Relaxed structures from a DFT study of the gas-phase protolysis Sn(NH2)Cl3 + NH3 → Sn(NH2)2Cl2 + HCl

They can include metastable forms and fragments. Learned potentials proposed many of the starting structures.

The reactants' complex (3 Cl, 5 H, 2 N and 1 Sn atoms, singlet), relaxed in ωB97X-D3(BJ):
11
pbc="F F F"
Sn 0.796 0.394 0.343
Cl 3.101 0.626 0.659
Cl 0.366 2.549 -0.398
Cl 0.147 0.043 2.546
N 0.849 -1.1 -0.986
H 0.206 -1.859 -0.794
H 1.783 -1.482 -1.075
N -1.551 0.206 -0.032
H -1.742 0.207 -1.03
H -1.973 -0.615 0.392
H -1.982 1.03 0.376
